Simulation summary

CeCu2Si2 in I4/mmm, no. 139, at 4 GPa by r2SCAN => DOS within ~0.2 eV of EF 0.913 states/eV per atom
In6Al2O in Fm-3m, on the lattice of Sc6Al2O by PBEsol (remark: doubtful) => DOS within ~0.2 eV of EF 0.415 states/eV per atom
Ba2Mg4GaSn3 in P-4m2, no. 115 by PBEsol+D3(BJ) => DOS within ~0.2 eV of EF 0.388 states/eV per atom
UFe4Si4 in I4/m, no. 87, +3.6% biaxial strain in the (001) plane, other dimensions held by PBEsol (remark: not the ground state) => DOS within ~0.2 eV of EF 1.287 states/eV per atom, degree of spin polarisation around EF 55.75 %, largest local spin magnetic moment μ_spin 2.120 μ_B, strain energy 33.13 meV atom⁻¹, mean biaxial stress (tension positive) 10.57 GPa
HgSbP in R3m, no. 160, on the lattice of HgAsP by OFR2 => DOS within ~0.2 eV of EF 0.073 states/eV per atom
LaAuAl in P-6m2, no. 187 by HSE06 => DOS within ~0.2 eV of EF 0.678 states/eV per atom, mean carrier speed at the Fermi energy 3.903 10⁵ m/s
1T-PdSe2 in P-3m1, no. 164, +1.2% uniaxial strain along [0001] by LDA => DOS within ~0.2 eV of EF 0.406 states/eV per atom, mean carrier speed at the Fermi energy 5.782 10⁵ m/s, strain energy 0.532 meV atom⁻¹, uniaxial tensile stress (negative in compression) 0.765 GPa
TaMn2Ga in P4/mmm, no. 123 by WC => DOS within ~0.2 eV of EF 0.651 states/eV per atom, mean carrier speed at the Fermi energy 2.536 10⁵ m/s, degree of spin polarisation around EF -64.39 %, largest local spin magnetic moment μ_spin 1.242 μ_B
BaNbB4 in P6/mmm, no. 191 by r2SCAN => DOS within ~0.2 eV of EF 0.298 states/eV per atom, G_VRH 151.1 GPa, Hill Young's modulus EH 348.4 GPa, elastic stiffness constant C11 427.6 GPa, elastic stiffness constant C12 65.32 GPa, elastic stiffness constant C13 55.95 GPa
La2PtPd in Pmc21, no. 26 by PBEsol => DOS within ~0.2 eV of EF 0.658 states/eV per atom
CrMoN2 in P4/mmm, no. 123 by optB88-vdW => DOS within ~0.2 eV of EF 0.816 states/eV per atom, mean carrier speed at the Fermi energy 3.326 10⁵ m/s, degree of spin polarisation around EF 9.31 %, largest local spin magnetic moment μ_spin 2.419 μ_B
ZnGa5 in Cmmm, no. 65 by HSE06 => DOS within ~0.2 eV of EF 0.313 states/eV per atom
Y2CoReCSi2 in Cm, on the lattice of Y2CoMnCSi2 by LDA => DOS within ~0.2 eV of EF 0.442 states/eV per atom
GaIn3N2Sb2 in Pm, no. 6 by rSCAN => DOS within ~0.2 eV of EF 0.266 states/eV per atom
Ti6GaSn in Pmm2, no. 25 by vdW-DF-C09 => DOS within ~0.2 eV of EF 0.944 states/eV per atom
NbNi7 in P-6m2, no. 187 by r2SCAN => DOS within ~0.2 eV of EF 1.355 states/eV per atom, G_VRH 81.98 GPa, Hill Young's modulus EH 219.4 GPa, elastic stiffness constant C11 346.6 GPa, elastic stiffness constant C12 180.2 GPa, elastic stiffness constant C13 146.2 GPa